RPBE-D3//r2SCAN+rVV10 predicts that iPrOH adsorbed on fluorinated α-Al2O3(0001), with 15.3 bridging F per nm² (coverage 0.73 per nm², intact) (remark: not checked against measurements) has a ΔE_ads (negative means binding) of -0.28 eV.
r2SCAN+rVV10 predicts that WCl5 adsorbed on bare monoclinic HfO2(-111) (coverage 0.76 per nm², intact) (remark: not checked against measurements) has a ΔE_ads (negative means binding) of -3.73 eV.
HSE06-D3//r2SCAN+rVV10 predicts that SiMe3(NMe2) adsorbed on α-cristobalite SiO2(101) with 4.9 F per nm² (coverage 0.61 per nm², intact) (remark: not checked against measurements) has a ΔE_ads (negative means binding) of -0.49 eV.
rev-vdW-DF2 predicts that adsorbed BH₃ on Mo(110) with preadsorbed (CH₃)₃CN at 1.7 per nm² (1.75 nm² cell) (remark: this method missed its lab check on clean surfaces) has a binding energy to the surface (negative if bound) of -3.02 eV.
RPBE-D3//r2SCAN+rVV10 predicts that SiCl₄ on Ge(100)-(2×1) where every dimer carries one OH on one atom and one H on the other, the OH always on the same side of the row (coverage 0.78 per nm², intact) (remark: not checked against measurements; at best metastable, as a reacted form is lower in r2SCAN+rVV10) has a ΔE_ads (negative means binding) of -0.21 eV.
RPBE//rev-vdW-DF2 gives Ru(chd)(CO)3 adsorbed on Ru(0001) precovered with 7.5 O per nm² (1.59 nm² cell, chd: 1,3-cyclohexadiene) (remark: the same calculation in rev-vdW-DF2 missed its lab check on clean surfaces) a binding energy to the surface (negative if bound) of -0.05 eV and a weakening of adsorption relative to the clean surface (positive if weaker) of 1.14 eV.
rev-vdW-DF2 gives HMe-amd adsorbed on Ru/Si-terminated CsCl-type RuSi(110) (HMe-amd: N,N'-dimethylacetamidine) (remark: this method missed its lab check) a binding energy to the surface (negative if bound) of -1.33 eV and a ΔE_form with CH₄, NH₃ and H₂ gases as the energy reference of 3.22 eV.
r2SCAN+rVV10 gives SiH(NMe2)3 adsorbed on bare AlN(10-10) (coverage 1.08 per nm², intact) (remark: not checked against measurements; at best metastable, as a reacted form is lower in r2SCAN+rVV10) a ΔE_ads (negative means binding) of -2.57 eV.